Zr2MoAg (space group P4/mmm) by r2SCAN meta-GGA → a-axis length 3.399 Å, c lattice constant 6.732 Å, calculated density 8.249 g cm⁻³, mean nearest-neighbour distance 2.897 Å
RhAl3S6 (space group R-3) by r2SCAN meta-GGA → a-axis length 6.008 Å, c lattice constant 16.82 Å, calculated density 3.565 g cm⁻³, mean nearest-neighbour distance 2.382 Å, average distance between Al and its 6 nearest neighbours 2.409 Å
Ta6C5 (space group C2/m), +1% biaxial strain in the (001) plane by r2SCAN meta-GGA → a-axis length 5.500 Å, unit cell dimension b 9.538 Å, c lattice constant 5.413 Å, calculated density 14.27 g cm⁻³, mean nearest-neighbour distance 2.158 Å, min. C–1NN distance 2.128 Å
D022 NbAl3 (space group I4/mmm), -0.8% biaxial strain in the (110) plane by r2SCAN meta-GGA → a-axis length 3.823 Å, c lattice constant 8.510 Å, calculated density 4.643 g cm⁻³, mean nearest-neighbour distance 2.689 Å, min. Al–1NN distance 2.689 Å, first-shell Al bond distance (max.) 2.860 Å [lab value: unstrained NbAl3 (D0_22, I4/mmm): a = 3.842, c = 8.604 Å (polycrystal, about 0.6 at.% Ni dissolved, X-ray diffraction); unstrained NbAl3 (DO22, I4/mmm): density 4.5 g/cm³ (approximate)]
SrCa5O6 (space group C2/m), -0.5% biaxial strain in the (001) plane by r2SCAN meta-GGA → a-axis length 5.924 Å, unit cell dimension b 10.26 Å, c lattice constant 5.961 Å, calculated density 3.729 g cm⁻³, mean nearest-neighbour distance 2.373 Å, min. Sr–1NN distance 2.488 Å
BeZn4S4Te (space group R3m) by HSE06 hybrid DFT → a-axis length 3.862 Å, c lattice constant 47.59 Å, calculated density 4.267 g cm⁻³, mean nearest-neighbour distance 2.306 Å, min. Be–1NN distance 2.080 Å, first-shell Be bond distance (max.) 2.306 Å
GaAl3N4 (space group P-43m) by r2SCAN meta-GGA → a-axis length 4.401 Å, calculated density 4.027 g cm⁻³, mean nearest-neighbour distance 1.899 Å, min. N–1NN distance 1.891 Å, first-shell N bond distance (max.) 1.951 Å
LaTa2Ir2 (space group Fmmm) by r2SCAN meta-GGA → a-axis length 6.307 Å, unit cell dimension b 6.308 Å, c lattice constant 10.69 Å, calculated density 13.83 g cm⁻³, mean nearest-neighbour distance 2.754 Å, average distance between Ta and its 4 nearest neighbours 2.583 Å
TiAuAl (space group Immm) by r2SCAN meta-GGA → a-axis length 4.396 Å, unit cell dimension b 5.609 Å, c lattice constant 7.876 Å, calculated density 9.296 g cm⁻³, mean nearest-neighbour distance 2.623 Å
BeZn4Se3Te2 (space group Imm2) by r2SCAN meta-GGA → a-axis length 4.065 Å, unit cell dimension b 4.075 Å, c lattice constant 28.75 Å, calculated density 5.318 g cm⁻³, mean nearest-neighbour distance 2.467 Å
InAl4P4Sb (space group R3m), +1.5% uniaxial strain along [11-20] by r2SCAN meta-GGA → a-axis length 4.029 Å, c lattice constant 49.30 Å, calculated density 3.334 g cm⁻³, mean nearest-neighbour distance 2.403 Å, min. P–1NN distance 2.356 Å, first-shell P bond distance (max.) 2.519 Å
MgSbSe2Br (space group C2/m) by HSE06 hybrid DFT → a-axis length 13.33 Å, unit cell dimension b 3.934 Å, c lattice constant 10.26 Å, calculated density 4.743 g cm⁻³, mean nearest-neighbour distance 2.637 Å, conventional unit-cell parameter β 90.06 deg